DFT results

aluminum nitride AlN, Mo_Al center, charge +1, 2 unpaired electrons, no free-carrier scattering, 1e20 defects/cm³, averaged over directions | r²SCAN + T-matrix and Boltzmann transport (remark: this method missed its lab check on dopants that give free carriers; the defect's scattering is probably a little low; leaves out scattering by the defect's spin or reorientation) | lattice thermal conductivity κ_L at room temperature including only the force-constant perturbation of the defect: 211 W/(m K)
4H-SiC, Li_Si center, 4H polytype, quasi-cubic (k) Si site, charge -3, no free-carrier scattering, 1e20 defects/cm³, averaged over directions | r²SCAN + T-matrix and Boltzmann transport (remark: this method missed its lab check on dopants that give free carriers) | lattice thermal conductivity at room temperature with defect scattering from the mass difference only: 360 W/(m K)
cubic BAs, Ga_B center, neutral, 1e20 defects/cm³ | PBEsol (partly with r²SCAN force constants) + T-matrix and Boltzmann transport (remark: the same calculation in r2SCAN missed its lab check) | lattice thermal conductivity at room temperature with defect scattering from the mass difference only: 247 W/(m K) | lattice thermal conductivity κ_L at room temperature including only the force-constant perturbation of the defect: 246 W/(m K)
Si, Gd_Si center, charge +1, Gd relaxed off the site, no free-carrier scattering, 1e20 defects/cm³ | r²SCAN + T-matrix and Boltzmann transport (remark: this method missed its lab check on dopants that give free carriers) | lattice thermal conductivity at room temperature with defect scattering from the mass difference only: 65.4 W/(m K) | lattice thermal conductivity κ_L at room temperature including only the force-constant perturbation of the defect: 69.6 W/(m K)
monoclinic Ga₂O₃, Sb_Ga center, octahedral Ga site, charge +2, no free-carrier scattering, 1e20 defects/cm³, averaged over directions | PBEsol (partly with r²SCAN force constants) + T-matrix and Boltzmann transport (remark: the same calculation in r2SCAN missed its lab check on dopants that give free carriers; the defect's scattering is probably a little low) | κ_ph at room temperature for a 20 nm phonon-boundary scattering length: 5.36 W/(m K) | κ_ph at room temperature for a 100 nm phonon-boundary scattering length: 8.58 W/(m K) | κ_ph at room temperature for a 1000 nm phonon-boundary scattering length: 12.9 W/(m K)
c-In₂O₃, Se_O center, neutral, 1e20 defects/cm³ | PBEsol (partly with r²SCAN force constants) + T-matrix and Boltzmann transport (remark: the same calculation in r2SCAN missed its lab check) | lattice thermal conductivity at room temperature with defect scattering from the mass difference only: 12.4 W/(m K) | lattice thermal conductivity κ_L at room temperature including only the force-constant perturbation of the defect: 10.8 W/(m K)
diamond (C), Asᵢ center, charge +2, 1 unpaired electron, no free-carrier scattering | HSE06 (partly with r²SCAN force constants) + T-matrix and Boltzmann transport (remark: the same calculation in r2SCAN missed its lab check on dopants that give free carriers; leaves out scattering by the defect's spin or reorientation; from a small supercell, whose images affect the defect strongly) | 300 K lattice thermal conductivity at a defect density of 1E17 cm-3: 2570 W/(m K) | lattice thermal conductivity at room temperature for a defect concentration of 1 × 10¹⁸ cm⁻³: 2270 W/(m K) | lattice thermal conductivity κ_l (300 K, 1e19 defects/cm³): 1320 W/(m K) | phonon thermal conductivity at room temperature and a defect density of 1 × 10²⁰ cm⁻³: 425 W/(m K)
β-Si₃N₄ (space group P6₃/m, No. 176), Ga_Si center, charge -1, no free-carrier scattering, 1e20 defects/cm³, averaged over directions | r²SCAN + T-matrix and Boltzmann transport (remark: this method missed its lab check on dopants that give free carriers; the defect's scattering is probably a little low; this method makes the pure crystal's conductivity far too high) | κ_ph at room temperature for a 20 nm phonon-boundary scattering length: 17.8 W/(m K) | κ_ph at room temperature for a 100 nm phonon-boundary scattering length: 33.7 W/(m K) | κ_ph at room temperature for a 1000 nm phonon-boundary scattering length: 58.6 W/(m K)
sapphire (Al₂O₃), Y_Al center, neutral, averaged over directions | HSE06 (partly with r²SCAN force constants) + T-matrix and Boltzmann transport (remark: the same calculation in r2SCAN missed its lab check) | 300 K lattice thermal conductivity at a defect density of 1E17 cm-3: 37.3 W/(m K) | lattice thermal conductivity at room temperature for a defect concentration of 1 × 10¹⁸ cm⁻³: 37.1 W/(m K) | lattice thermal conductivity κ_l (300 K, 1e19 defects/cm³): 35.1 W/(m K) | phonon thermal conductivity at room temperature and a defect density of 1 × 10²⁰ cm⁻³: 27.0 W/(m K) | κ_ph (T = 300 K, n_def = 1 × 10²¹ cm⁻³): 13.2 W/(m K)
rutile SnO₂, Au_Sn center, charge +1, no free-carrier scattering, 1e20 defects/cm³, averaged over directions | r²SCAN + T-matrix and Boltzmann transport (remark: this method missed its lab check on dopants that give free carriers; the defect's scattering is probably a little low) | lattice thermal conductivity κ_L at room temperature including only the force-constant perturbation of the defect: 41.3 W/(m K)
zinc indium gallium oxide ZnInGaO₄ (space group R3m, No. 160), Si_In center, ordered model, charge +1, no free-carrier scattering, 1e20 defects/cm³, averaged over directions | r²SCAN + T-matrix and Boltzmann transport (remark: this method missed its lab check on dopants that give free carriers; the defect's scattering is probably a little low; the real, disordered material conducts heat much less well) | lattice thermal conductivity κ_L at room temperature including only the force-constant perturbation of the defect: 22.8 W/(m K)
zinc blende BN, Al_B center, neutral, 1e20 defects/cm³ | HSE06 (partly with r²SCAN force constants) + T-matrix and Boltzmann transport (remark: the same calculation in r2SCAN missed its lab check) | lattice thermal conductivity at room temperature with defect scattering from the mass difference only: 592 W/(m K) | lattice thermal conductivity κ_L at room temperature including only the force-constant perturbation of the defect: 599 W/(m K)